DFT results

- Sn5Si3 (P-43m): PBEsol energy of mixing from Si and Sn in the Fd-3m structure 135.7 meV/atom
- tetragonal ordered Sn$_{0.75}$Si$_{0.25}$ (P$\bar{4}$m2, tetragonal): GFN1-xTB (tight binding) energy of mixing from Si and Sn in the Fd-3m structure 84.35 meV/atom
- cubic ordered Sn$_{0.875}$Si$_{0.125}$ (P$\bar{4}$3m, cubic): GFN1-xTB (tight binding) energy of mixing from Si and Sn in the Fd-3m structure 36.31 meV/atom
- SnSi7 (P-43m): r2SCAN (remark: doubtful: it includes the strain energy of another functional's geometry) energy of mixing from Si and Sn in the Fd-3m structure 81.19 meV/atom